First-principles data

TS1 for aqueous H3PO4 cleavage of the Hf-N bond in HfF3-NHHf(OH)3, a cluster for the oxidised Hf nitride surface, 3 further explicit waters, etchant at 1 mol/L, a path on which the metal first binds the new group; at this point: Hf-O forms by B3LYP-D4/C-PCM => Hf–N(leaving group) distance 2.228 angstrom, unsigned wavenumber of the imaginary mode 72 cm⁻¹, forming Hf–O bond distance 3.134 angstrom, angle of the bond being formed to the leaving-group bond 74 °
TS1 for aqueous HCl cleavage of the Hf-N bond in HfF3-NHHf(OH)3, a cluster for the oxidised Hf nitride surface, 3 further explicit waters, etchant at 1 mol/L, its parts already together, a path on which the metal first binds the new group; at this point: Hf-Cl forms by B3LYP-D4/C-PCM => Hf–N(leaving group) distance 2.291 angstrom, unsigned wavenumber of the imaginary mode 49 cm⁻¹, forming Hf–Cl bond distance 3.595 angstrom, angle of the bond being formed to the leaving-group bond 91 °
gas-phase reaction Hf(N(CH3)2)3Cp + Si(NH2)4 → Hf(N(CH3)2)2(NH2)Cp + Si(NH2)3(N(CH3)2), second reactant: a molecular model of an amino group; surface modeled: silicon nitride by ωB97X-D3(BJ) => length of the newly formed Hf–N bond in the first product 2.07 angstrom, Mayer bond index for the Hf-N bond formed in the first product 1.12, partial atomic charge (Hirshfeld) on Hf in product 1 0.62 e, interatomic distance R(Si-N) of the newly created bond in the second product 1.72 angstrom, Mayer bond order of the new Si-N bond in the second product 1.11, partial atomic charge of silicon in the second product (Hirshfeld method) 0.47 e